Simulation summary

Within r2SCAN meta-GGA, an In atom (bonded to 5 O at 2.09 to 2.15 Å) in amorphous indium-zinc oxide (1:3 In:Zn) (sample 7, generated by quenching, no defect introduced) (remark: such values missed their lab check, which had only other elements; a learned potential made the glass) is found to have a ¹¹⁵In quadrupole coupling C_Q (eQV_zz/h) of 192 MHz and a quadrupolar asymmetry of 0.15.
An In atom (bonded to 4 O; 3.88 Å from the defect) at interstitial H (charge +1; as a hydroxyl; nearest metals Zn at 2.3 Å, Zn at 2.4 Å, Ga at 2.8 Å, Zn at 3.1 Å and Ga at 3.2 Å) in non-crystalline In–Ga–Zn oxide with [In]:[Ga]:[Zn] = 1:1:2 was studied in r2SCAN meta-GGA (remark: such values missed their lab check, which had only other elements; a learned potential made the glass; the sign means little, as η is near 1), where its ¹¹⁵In quadrupole coupling C_Q (eQV_zz/h) equals -177 MHz and its quadrupolar asymmetry equals 0.90.
Within HSE06 on r2SCAN geometries, an In atom (bonded to 5 O; 3.78 Å from the defect) at an O vacancy (charge 0; the missing O was bonded to 1 In and 2 Ga; nearest metals Ga at 1.5 Å, Ga at 1.7 Å, In at 2.7 Å, Ga at 3.3 Å and Zn at 3.6 Å) in amorphous In-Ga-Zn oxide (In:Ga:Zn = 3:2:1) (remark: such values missed their lab check, which had only other elements; a learned potential made the glass; the sign means little, as η is near 1) is found to have a ¹¹⁵In quadrupole coupling C_Q (eQV_zz/h) of -204 MHz.
An In atom (bonded to 6 O; 3.53 Å from the defect) at an O vacancy holding two H (charge 0; as two H on metals; the missing O was bonded to 4 In; nearest metals In at 2.1 Å, In at 2.2 Å, In at 2.4 Å, In at 2.6 Å and In at 3.8 Å) in non-crystalline In–Ga–Zn oxide with [In]:[Ga]:[Zn] = 3:1:1 was studied in r2SCAN meta-GGA (remark: such values missed their lab check, which had only other elements; a learned potential made the glass; the structure isn't a minimum in HSE06), where its ¹¹⁵In quadrupole coupling C_Q (eQV_zz/h) equals 254 MHz and its quadrupolar asymmetry equals 0.87.
An In atom (with a share of the trapped electrons; neighbours O at 2.12, 2.15, 2.19 and 2.23 Å; nearest metal In at 2.91 Å; 5.06 Å from the defect) at an O vacancy holding one H (charge -1; as H on metal; the missing O was bonded to 3 In and 1 Ga; nearest metals In at 1.9 Å, In at 2.0 Å, Ga at 2.1 Å, In at 2.7 Å and Ga at 3.7 Å) in amorphous indium-gallium oxide (3:1 In:Ga) was studied in HSE06 on r2SCAN geometries (remark: such values missed their lab check, which had only other elements; a learned potential made the glass; it may ionize in a larger cell; metals trap two of the electrons, and in HSE06 such forms are almost never as stable as charge +1), where its ¹¹⁵In quadrupole coupling C_Q (eQV_zz/h) equals 276 MHz and its quadrupolar asymmetry equals 0.44.
An In atom (bonded to 4 O; 3.77 Å from the defect) at an O vacancy with one H 2.2 Å away (charge -1; as H on metal; the missing O was bonded to 1 In and 3 Zn; the metals nearest to the vacant site are Zn at 1.5 Å, In at 1.9 Å, Zn at 2.4 Å, Zn at 2.5 Å and Zn at 3.7 Å) in non-crystalline In–Ga–Zn oxide with [In]:[Ga]:[Zn] = 2:1:2 was studied in LAK on r2SCAN geometries (remark: such values missed their lab check, which had only other elements; a learned potential made the glass; metals trap two of the electrons, and in HSE06 such forms are almost never as stable as charge +1), where its ¹¹⁵In quadrupole coupling C_Q (eQV_zz/h) equals -241 MHz.
An In atom (bonded to 5 O; 3.80 Å from the defect) at an O vacancy holding one H (charge +1; as H on metal; the missing O was bonded to 4 In; nearest metals In at 2.3 Å, In at 2.4 Å, In at 2.5 Å, In at 2.5 Å and In at 3.0 Å) in amorphous form of In2O3 was studied in LAK on r2SCAN geometries (remark: such values missed their lab check, which had only other elements; a learned potential made the glass), where its ¹¹⁵In quadrupole coupling C_Q (eQV_zz/h) equals 186 MHz.
An In atom (bonded to 6 O at 2.08 to 2.28 Å) in amorphous In-Ga-Zn oxide (In:Ga:Zn = 2:3:1) (defect-free, quenched sample 4) was studied in r2SCAN meta-GGA (remark: such values missed their lab check, which had only other elements; a learned potential made the glass), where its ¹¹⁵In quadrupole coupling C_Q (eQV_zz/h) equals 212 MHz and its quadrupolar asymmetry equals 0.48.